Computed values

transition-state theory on r²SCAN+rVV10 run on bare W(110), tetrakis(dimethylamido)hafnium adsorbed on a full inhibitor layer of trimethoxy(propyl)silane (bound by Si(nPr)(OMe)3 → SiC5H13O2* + CH2O* + ½ H2; 2.0 per nm²), 1.48 nm² cell, gas at 10 Pa (remark: not checked against measurements; the inhibitors move aside, over an unknown barrier; with estimated vibrations) finished: log10 of the equilibrium fractional coverage of the molecular (non-dissociated) precursor state at 250 °C, ignoring its reactions = -7.5
transition-state theory on r²SCAN+rVV10 run on dehydrated amorphous SiO2 with 1.4 free OH groups per nm² and strained, exposed Si atoms, RuO4 adsorbed, A = 1.45 nm², P = 10 Pa (remark: not checked against measurements; one patch of a glass that a learned potential made; the slab has a lower form) finished: log10 of the equilibrium fractional coverage of the molecular (non-dissociated) precursor state at 250 °C, ignoring its reactions = -5.0
transition-state theory on r²SCAN+rVV10 run on non-crystalline Al2O3 with 7.2 surface OH groups per square nanometer, MoCl5 adsorbed on a full inhibitor layer of acetic acid (bound by AcOH + OH* → C2H3O2* + H2O; 5.4 per nm²), A = 1.11 nm², P = 10 Pa (remark: not checked against measurements; one patch of a glass that a learned potential made; the reference layer relaxed to a lower form; the slab has a lower form; with estimated vibrations) finished: log10 of the equilibrium fractional coverage of the molecular (non-dissociated) precursor state at 400 °C, ignoring its reactions = -6.5
transition-state theory on HSE06-D3(BJ)//r²SCAN+rVV10 run on amorphous Si3N4 surface with 4.3 NH2 nm⁻² and 4.3 NH nm⁻², bis(cyclopentadienyl)dimethylhafnium adsorbed on a full inhibitor layer of butanal (bound by butanal → C4H8O*; 0.9 per nm²), A = 1.16 nm², P = 10 Pa (remark: not checked against measurements; one patch of a glass that a learned potential made; the slab has a lower form; with estimated vibrations) finished: log10 of the equilibrium fractional coverage of the molecular (non-dissociated) precursor state at 250 °C, ignoring its reactions = -5.3
transition-state theory on optB88-vdW//r²SCAN+rVV10 run on bare Ru(0001), tricarbonyl(trimethylenemethane)ruthenium adsorbed on a full inhibitor layer of 3-hexyne (bound by hexyne → C6H9* + ½ H2; 3.2 per nm²), less one molecule per cell,, 1.57 nm² cell, gas at 10 Pa (remark: not checked against measurements; with estimated vibrations) finished: log10 of the equilibrium fractional coverage of the molecular (non-dissociated) precursor state at 250 °C, ignoring its reactions = -8.6
transition-state theory on optB88-vdW//r²SCAN+rVV10 run on clean TiN(100) surface, MoO2Br2 adsorbed on a full inhibitor layer of aniline (bound by aniline → C6H6N* + ½ H2; 4.5 per nm²), less one molecule per cell,, A = 1.78 nm², P = 10 Pa (remark: not checked against measurements; with estimated vibrations) finished: log10 of the equilibrium fractional coverage of the molecular (non-dissociated) precursor state at 400 °C, ignoring its reactions = 0.0